First-principles data

We ran DFT-r2SCAN on tetragonal Sr₂NiAsN (P4/mmm, No. 123) and found that its luminous transmittance of a 10 nm thick film is 51 %.
We ran DFT-r2SCAN on LiAgF5 (I-4) and found that its luminous transmittance of a 10 nm thick film is 74 %.
We ran r²SCAN+rVV10 on BaNiBiAs (P4/nmm) and found that its luminous transmittance of a 10 nm thick film is 49 %.
We ran r²SCAN+rVV10 on monoclinic HTeSe₂ (C2/m, No. 12) and found that its luminous transmittance of a 10 nm thick film is 37 %.
When hexagonal Y₄SnGeN₂ (P6̄m2, No. 187) is calculated with DFT-r2SCAN, the luminous transmittance of a 10 nm thick film is 30 %.
We ran DFT-r2SCAN on tetragonal ZrS (P4/nmm, No. 129) and found that its luminous transmittance of a 10 nm thick film is 32 %.
When monoclinic AuS (C2/c, No. 15) is calculated with DFT-r2SCAN, the luminous transmittance of a 10 nm thick film is 45 %.
When hexagonal Sc₄InSbN₂ (P6̄m2, No. 187) is calculated with DFT-r2SCAN, the luminous transmittance of a 10 nm thick film is 39 %.
When rhombohedral BaNi₂Ir (R3m, No. 160) is calculated with DFT-r2SCAN, the luminous transmittance of a 10 nm thick film is 26 %.
When hexagonal BaPd₃In₂ (P6/mmm, No. 191) is calculated with DFT-r2SCAN, the luminous transmittance of a 10 nm thick film is 39 %.
When rhombohedral Y₂SnC (R3̄m, No. 166) is calculated with DFT-r2SCAN, the luminous transmittance of a 10 nm thick film is 33 %.
When hexagonal BaSn₅ (P6/mmm, No. 191) is calculated with DFT-r2SCAN, the luminous transmittance of a 10 nm thick film is 16 %.
When α-TmAlB₄ is calculated with DFT-r2SCAN, the luminous transmittance of a 10 nm thick film is 37 %.
We ran DFT-r2SCAN on tetragonal Sr₂PtAuN (P4/mmm, No. 123) and found that its luminous transmittance of a 10 nm thick film is 57 %.
When hexagonal SrCa₂Ag₆ (P6/mmm, No. 191) is calculated with DFT-r2SCAN, the luminous transmittance of a 10 nm thick film is 35 %.
We ran DFT-r2SCAN on tetragonal Li₂PdH₂ (I4/mmm, No. 139) and found that its luminous transmittance of a 10 nm thick film is 61 %.
When tetragonal SmAsSe (P4/nmm, No. 129) is calculated with DFT-r2SCAN, the luminous transmittance of a 10 nm thick film is 60 %.